First-principles data

We ran binary-encounter-Bethe (BEB) theory on G0W0 levels//ωB97X-D3(BJ) on gaseous TeMe (name: methyltellurium) (remark: this method missed its lab check) and found that its peak electron-impact total ionization cross section (TICS) is 9.20 Å².
We ran binary-encounter-Bethe (BEB) theory on Hartree-Fock orbitals with an ωB97M-V threshold on gaseous AsO2H (name: hydridodioxoarsenic) (remark: this method missed its lab check) and found that its peak electron-impact total ionization cross section (TICS) is 6.00 Å².
We ran binary-encounter-Bethe (BEB) theory on G0W0 levels//ωB97X-D3(BJ) on gaseous AlHF (name: fluorohydridoaluminium) (remark: this method missed its lab check) and found that its peak electron-impact total ionization cross section (TICS) is 4.61 Å².
When gaseous Pt(CO)2(NH3) (name: amminedicarbonylplatinum) is calculated with binary-encounter-Bethe (BEB) theory on G0W0 levels//ωB97X-D3(BJ) (remark: not checked against measurements), the peak electron-impact total ionization cross section (TICS) is 17.4 Å² and the energy of the electron-impact ionisation cross-section maximum is 79 eV.